First-principles data

Formula	Space group	Case	Theory	Remark	Result
beta-silicon nitride	-	Cd-on-Si substitution, charge 0, spin 1, about Cs symmetry, nucleus: N with 2 Si at 1.71 Å and 1 Cd at 2.13 Å, 3.22 Å from the atom with the most spin	DD-PBE0 on HSE06 geometries	-	¹⁴N Fermi contact hyperfine constant 10.9 MHz; ¹⁴N dipolar HFCC A_dip (A∥ = A_iso + 2A_dip) 16.5 MHz; CQ(¹⁴N) 4.35 MHz; N↑ − N↓ in the atom's Voronoi cell 0.674 electrons
wurtzite gallium(III) nitride	P63mc, No. 186	In-Mg pair (In_Ga–Mg_Ga), charge 0, spin 1/2, about C1 symmetry, nucleus: N with 2 Ga at 1.89 Å, 1 Mg at 2.03 Å and 1 In at 2.07 Å, 3.24 Å from the atom with the most spin	r²SCAN on HSE06 geometries	may not be the lowest state of this charge; the cell is far too small for this state; sensitive to the k-mesh; in a test radical the isotropic part was over 25% off the all-electron value	¹⁴N Fermi contact hyperfine constant 1.70 MHz; ¹⁴N dipolar HFCC A_dip (A∥ = A_iso + 2A_dip) 1.66 MHz
h-boron nitride	-	Be-vacancy pair (Be_B–V_B), at the measured lattice, charge -1, spin 1/2, about C1 symmetry, nucleus: N with 3 B at 1.43 to 1.44 Å, 2.39 Å from the atom with the most spin	HSE	-	¹⁴N Fermi contact hyperfine constant 12.4 MHz; ¹⁴N dipolar HFCC A_dip (A∥ = A_iso + 2A_dip) 2.55 MHz; CQ(¹⁴N) -0.28 MHz; electric field gradient asymmetry parameter 0.31; N↑ − N↓ in the atom's Voronoi cell 0.039 electrons; site-projected net spin of s character (PAW sphere) 0.005 electrons
wurtzite aluminum nitride	-	Li-on-Al substitution, charge 0, spin 1, about Cs symmetry, nucleus: N with 3 Al at 1.83 to 1.86 Å and 1 Li at 1.90 Å, 3.32 Å from the atom with the most spin, mean of 2 alike	PBEsol on HSE06 geometries	-	¹⁴N Fermi contact hyperfine constant 2.44 MHz; ¹⁴N dipolar HFCC A_dip (A∥ = A_iso + 2A_dip) 3.24 MHz; CQ(¹⁴N) -0.64 MHz; N↑ − N↓ in the atom's Voronoi cell 0.152 electrons